DFT (LDA) predicts that Na3Zn2Bi3 (Cmcm) has a formation energy of -0.2 eV/atom.

hybrid DFT (HSE06) predicts that Ag4I3Br (I4/mmm) has a calculated E_g^dir of 3.13 eV.

hybrid DFT (HSE06) gives Ca3BiI3 (Pm-3m) a calculated energy gap of 2.0 eV.

hybrid DFT (HSE06) predicts that MgInPTe (Pmn2_1) has a net magnetic moment μ of 0.0 μ_B/atom.

DFT (PBE) gives cubic calcium metasilicate perovskite a bulk modulus K of 216 GPa. Experiment gives CaSiO3 (Pm-3m) a bulk modulus of 232 GPa (cubic perovskite, extrapolated to zero pressure, with K' = 4.8, multiple-anvil P-V-T).

DFT (PBE) predicts that YRe2Os2B4 (P-4) has a formation energy of -0.4 eV/atom.

DFT (r2SCAN) gives YTiB4 (Pbam) a site magnetic moment (max.) of 0.20 Bohr magnetons and an abs(P(E_F)) of 2 %.

DFT (r2SCAN) gives Mg2Ni3GeO8 (R3m) a cell volume per atom of 10 Å^3/atom.

DFT (r2SCAN) predicts that YbHfTa3Ge4 (P2_1) has a formation energy of -0.6 eV/atom.

r2SCAN+rVV10 gives KBaBi (Pnma) a ρ of 5.07 g/cc, an E_hull (compound itself excluded from the hull) of 46 meV atom⁻¹ and an E_coh of 2.79 eV/atom.

DFT (PBE) predicts that HfNb3O6 (R-3) (NM calculation) has a ρ of 6.47 g/cc and an E_coh of 7.26 eV/atom.

DFT (r2SCAN) predicts that Sc3ZrSi4 (Pmm2) has a cell volume per atom of 18 Å^3/atom.